First-principles data

MVS predicts that Al2In2NP3 [Pmm2] has a theoretical bandgap energy of 0.80 eV.

DFT (r2SCAN) predicts that SnTlAgCl3F3 [P1] has a static dielectric constant κ of 7.9.

HSE06+D3(BJ) gives Al2In2Te5S [Cm] a theoretical bandgap energy of 0.55 eV.

optPBE-vdW gives SrAu2Ge2 [I4/mmm] a formation energy of -0.45 eV atom⁻¹.

optB88-vdW gives Sr3BrCl5 [Amm2] a formation energy of -2.72 eV atom⁻¹.

SOGGA gives AlN [F-43m] (-0.75% uniaxial strain along [111]) an energy difference ΔE with respect to the unstrained lattice of 0.794 meV per atom and a stress along the uniaxial loading direction (positive for tension) of -3.111 GPa.

BEEF-vdW gives K2BaO2 [P-3m1] a C33 of 13.45 GPa, a C44 of 16.29 GPa, a Poisson's ratio (Voigt–Reuss–Hill average) of 0.234, a longitudinal wave velocity of the polycrystalline aggregate of 3.306 km s⁻¹, a transverse wave speed c_T in a polycrystalline solid of 1.949 km s⁻¹ and a Θ_D (elastic) of 224.7 K.

hybrid DFT (HSE06) gives cubic NiIrSr2O6 a frequency of the highest optical mode at Γ in the computed cell of 821.0 cm-1 and a highest spin moment of any atom of 1.792 μB.